First-principles data

* O9 Sn1 Sr3 Ti2 in No. 123, P$_\text{O}$ defect (site 1 of 4), sublattice concentration 1/18: PBEsol+U (remark: doubtful: the moment doesn't fit the electron count, so bands are partly filled on this k-mesh) net μ$_{spin}$ per cell 0.875 Bohr magnetons, maximum spin magnetic moment on a single atom 0.645 Bohr magnetons
* Sb2 Se1 Te2 in No. 160, 2D sheet, 3 layers thick: HSE06@PBE (remark: doubtful) ionization potential (IP) 5.29 eV